| Compound | Space group | Method | Result |
|---|---|---|---|
| LiBaHoTe3 | Cmcm | r2SCAN+rVV10 | Ba 5p orbital occupancy per atom 6.0; VBM-referenced center of mass of the occupied Ba 5p partial DOS -13.22 eV; Ho 5d orbital occupancy per atom 1.9; Te 5s orbital occupancy per atom 1.8; VBM-referenced center of mass of the occupied Te 5s partial DOS -10.26 eV; Te 5p orbital occupancy per atom 5.0 |
| SrCa5Ga6 | Cmmm | r²SCAN | Ga 4s orbital occupancy per atom 1.6; Ga 4s-band center vs. EF (occupied states) -5.83 eV; Ga 4p orbital occupancy per atom 2.7; Ga 4p-band center vs. EF (occupied states) -1.42 eV |
| K3Ca2USe6 | C2/m | r2SCAN+rVV10 | K 3p orbital occupancy per atom 6.0; VBM-referenced center of mass of the occupied K 3p partial DOS -13.04 eV; U 6d orbital occupancy per atom 2.6; U 5f orbital occupancy per atom 2.8; VBM-referenced center of mass of the occupied U 5f partial DOS -0.55 eV; Se 4p orbital occupancy per atom 5.0 |
| UNi2Ru | P4/mmm | r²SCAN | U 6d orbital occupancy per atom 3.4; U 6d-band center vs. EF (occupied states) -3.82 eV; U 5f orbital occupancy per atom 2.9; U 5f-band center vs. EF (occupied states) -2.12 eV; Ni 3d orbital occupancy per atom 8.8; Ni 3d-band center vs. EF (occupied states) -2.40 eV |
| BiMgRh2O6 | R3 | r²SCAN | Bi 6s orbital occupancy per atom 1.7; Bi 6s-band center vs. EF (occupied states) -9.04 eV; Bi 6p orbital occupancy per atom 1.2; Bi 6p-band center vs. EF (occupied states) -5.41 eV; Rh 4d orbital occupancy per atom 7.2; Rh 4d-band center vs. EF (occupied states) -2.97 eV |
| Ti4CrMn5 | P4/mmm | r²SCAN | Ti 3d orbital occupancy per atom 3.0; Ti 3d-band center vs. EF (occupied states) -1.75 eV; Cr 3d orbital occupancy per atom 5.0; Cr 3d-band center vs. EF (occupied states) -2.74 eV; Mn 3d orbital occupancy per atom 5.8; Mn 3d-band center vs. EF (occupied states) -2.20 eV |
| CoSi64 | R-3m | r²SCAN | Co 3d orbital occupancy per atom 8.1; VBM-referenced center of mass of the occupied Co 3d partial DOS -2.19 eV; Si 3p orbital occupancy per atom 2.8; VBM-referenced center of mass of the occupied Si 3p partial DOS -4.04 eV |
| LiTlHg2Br6 | C2/c | r2SCAN+rVV10 | Tl 6s orbital occupancy per atom 2.0; VBM-referenced center of mass of the occupied Tl 6s partial DOS -3.36 eV; Tl 6p orbital occupancy per atom 0.9; Hg 5d orbital occupancy per atom 10; VBM-referenced center of mass of the occupied Hg 5d partial DOS -6.10 eV; Br 4p orbital occupancy per atom 5.5 |
| LaRhIrSi2 | I-4m2 | r²SCAN | La 5d orbital occupancy per atom 2.2; La 5d-band center vs. EF (occupied states) -3.09 eV; La 4f orbital occupancy per atom 0.2; La 4f-band center vs. EF (occupied states) -2.36 eV; Rh 4d orbital occupancy per atom 8.3; Rh 4d-band center vs. EF (occupied states) -3.51 eV |
| YMgGaGe2 | P3m1 | r²SCAN | Y 4d orbital occupancy per atom 2.0; Y 4d-band center vs. EF (occupied states) -2.97 eV; Ga 4s orbital occupancy per atom 1.1; Ga 4s-band center vs. EF (occupied states) -7.35 eV; Ga 4p orbital occupancy per atom 2.1; Ga 4p-band center vs. EF (occupied states) -4.42 eV |
| PmPaSe4 | C2/m | r2SCAN+rVV10 | Pm 5d orbital occupancy per atom 1.8; Pa 6d orbital occupancy per atom 2.7; Pa 5f orbital occupancy per atom 1.6; VBM-referenced center of mass of the occupied Pa 5f partial DOS -1.31 eV; Se 4p orbital occupancy per atom 4.4; VBM-referenced center of mass of the occupied Se 4p partial DOS -1.93 eV |
| BaAg2ZnF6 | P2_1/c | r²SCAN | F 2p orbital occupancy per atom 5.8; VBM-referenced center of mass of the occupied F 2p partial DOS -3.47 eV |
| SrLaPdGe2 | C2/m | r²SCAN | La 5d orbital occupancy per atom 2.0; La 5d-band center vs. EF (occupied states) -2.18 eV; La 4f orbital occupancy per atom 0.2; La 4f-band center vs. EF (occupied states) -1.51 eV; Pd 4d orbital occupancy per atom 9.3; Pd 4d-band center vs. EF (occupied states) -3.05 eV |
| NaCeP4O12 | P21/c | r2SCAN+U | Ce 5d orbital occupancy per atom 1.0; VBM-referenced center of mass of the occupied Ce 5d partial DOS -6.22 eV; Ce 4f orbital occupancy per atom 1.2; VBM-referenced center of mass of the occupied Ce 4f partial DOS -0.22 eV; P 3p orbital occupancy per atom 1.0; VBM-referenced center of mass of the occupied P 3p partial DOS -7.66 eV |
| LaFe4Sb12 | Im-3 | r²SCAN | Sb 5s orbital occupancy per atom 1.7; Sb 5s-band center vs. EF (occupied states) -9.39 eV; Sb 5p orbital occupancy per atom 3.3; Sb 5p-band center vs. EF (occupied states) -3.19 eV |
| Ag4Au3Ga2 | C2/m | r²SCAN | Ag 4d orbital occupancy per atom 9.8; Ag 4d-band center vs. EF (occupied states) -5.01 eV; Au 5d orbital occupancy per atom 9.7; Au 5d-band center vs. EF (occupied states) -4.77 eV; Ga 4s orbital occupancy per atom 1.5; Ga 4s-band center vs. EF (occupied states) -6.45 eV |
| Sc2Pt4GaGe | Amm2 | r²SCAN | Ga 4p orbital occupancy per atom 2.4; Ga 4p-band center vs. EF (occupied states) -3.88 eV; Ge 4s orbital occupancy per atom 1.5; Ge 4s-band center vs. EF (occupied states) -9.51 eV; Ge 4p orbital occupancy per atom 2.9; Ge 4p-band center vs. EF (occupied states) -4.42 eV |
| Sc4Co7Ge6 | Im-3m | r²SCAN | Sc 3d orbital occupancy per atom 2.0; Sc 3d-band center vs. EF (occupied states) -2.35 eV; Co 3d orbital occupancy per atom 7.9; Co 3d-band center vs. EF (occupied states) -1.74 eV; Ge 4s orbital occupancy per atom 1.4; Ge 4s-band center vs. EF (occupied states) -9.08 eV |
| Cs5OBrCl2 | Immm | r2SCAN+rVV10 | Cl 3p orbital occupancy per atom 5.8; VBM-referenced center of mass of the occupied Cl 3p partial DOS -4.25 eV |
| DyPtAl | Pnma | r²SCAN | Dy 5d orbital occupancy per atom 2.1; Dy 5d-band center vs. EF (occupied states) -2.92 eV; Pt 5d orbital occupancy per atom 9.0; Pt 5d-band center vs. EF (occupied states) -4.05 eV; Al 3p orbital occupancy per atom 2.3; Al 3p-band center vs. EF (occupied states) -3.18 eV |
| BaGa3Cr9O19 | P63mc | r2SCAN+U | Ba 5p orbital occupancy per atom 5.9; VBM-referenced center of mass of the occupied Ba 5p partial DOS -11.11 eV; Ga 4s orbital occupancy per atom 0.5; VBM-referenced center of mass of the occupied Ga 4s partial DOS -7.49 eV; Ga 4p orbital occupancy per atom 0.8; VBM-referenced center of mass of the occupied Ga 4p partial DOS -5.53 eV |
| NbRuRhPt | Pmmm | r²SCAN | Pt 5d orbital occupancy per atom 8.7; Pt 5d-band center vs. EF (occupied states) -4.29 eV |
| Ba2PtAu | Amm2 | r²SCAN | Ba 5p orbital occupancy per atom 6.0; Ba 5p-band center vs. EF (occupied states) -14.10 eV; Pt 5d orbital occupancy per atom 9.5; Pt 5d-band center vs. EF (occupied states) -2.53 eV; Au 5d orbital occupancy per atom 9.8; Au 5d-band center vs. EF (occupied states) -4.82 eV |
| Co3Ni2Pt2 | C2/m | r²SCAN | Co 3d orbital occupancy per atom 7.7; Co 3d-band center vs. EF (occupied states) -2.82 eV; Ni 3d orbital occupancy per atom 8.8; Ni 3d-band center vs. EF (occupied states) -2.10 eV; Pt 5d orbital occupancy per atom 9.0; Pt 5d-band center vs. EF (occupied states) -4.07 eV |